monoclinic ZrO2 [P21/c], interstitial H next to interstitial H, charge +1, spin 1/2, about C1 symmetry, nucleus: Zr with 7 O at 2.05 to 2.29 Å, 3.32 Å from the atom with the most spin
functional: DD-PBE0 on HSE06 geometries
remark: hardly checked against measurements for such a metal; this charge is never the stable one; the orbital term is left out, and may be large; the isotropic part lacks core polarization
axial ⁹¹Zr hyperfine coupling b (A∥ = a + 2b): -1.45 MHz